EuNa$_4$Si$_2$Se$_6$ in C2, no. 5 by hybrid DFT (HSE06) → computed smallest direct gap 2.64 eV
Sn$_{12}$MgLa$_3$ in P4/mmm, no. 123 by DFT (r2SCAN) → ε″ (interband, 0.5 eV) 119, ε″ (interband, 0.75 eV) 93, ε″ (interband, 1 eV) 69, ε″ (interband, 1.25 eV) 47, ε″ (interband, 1.5 eV) 33, ε″ (interband, 2 eV) 20
Nb$_4$PTe$_4$ in Pbam, no. 55 by r2SCAN+rVV10 → mean Nb Bader volume 14.9 Å3, mean P Bader volume 14.7 Å3, mean Te Bader volume 40.0 Å3
Sr$_2$OsO$_6$H in P1, no. 1 by DFT (r2SCAN) → volume per atom 13.3 Å^3/atom
SnRh$_6$V in P4/mmm, no. 123 by DFT (r2SCAN) → width of the photon-energy range with hyperbolic dispersion 0.00 eV, mean imaginary part of the interband dielectric function from 800 to 2500 nm 62
CuNi$_3$Ce$_2$Si$_4$ in P$\bar{4}$m2, no. 115 by DFT (r2SCAN) → distance between the nearest nickel and silicon atoms 2.32 Å, distance between the nearest copper and silicon atoms 2.37 Å, distance between the nearest cerium and silicon atoms 3.07 Å
Ru$_2$NbMg in P4/mmm, no. 123 by DFT (r2SCAN) → volume-normalized absorption cross section of a small nanosphere in water (400–700 nm) 9.5 μm²/μm³, volume-normalized absorption cross section of a small nanosphere in water (700–1350 nm) 6.0 μm²/μm³
PdTlF$_6$ in P$\bar{1}$, no. 2 by DFT (r2SCAN) → distance between the nearest palladium and fluorine atoms 1.96 Å, distance between the nearest thallium and fluorine atoms 2.09 Å
Pd$_3$B in Imm2, no. 44 by DFT (r2SCAN) → ρλ product along the least favorable axis 15.0 ×10⁻¹⁶ Ω m²
C$_{10}$H$_{14}$B$_2$Cl$_4$N$_2$O$_4$Pt in P$\bar{1}$, no. 2 by r2SCAN+rVV10 → mean N Bader volume 13.4 Å3, mean H Bader volume 4.1 Å3, mean Pt Bader volume 21.4 Å3, mean B Bader volume 2.0 Å3, mean C Bader volume 10.8 Å3, mean O Bader volume 18.5 Å3
Ru2ZrGe in Fm-3m, 99Ru Mössbauer spectrum by DFT (r2SCAN) → Ru IS vs. Ru metal -0.58 mm/s, Ru Mössbauer quadrupole coupling constant e²qQ 0.00 mm/s
antiperovskite SnCa$_3$N by DFT (r2SCAN) → ε″ (interband, 3 eV) 4.9, ε″ (interband, 5 eV) 5.4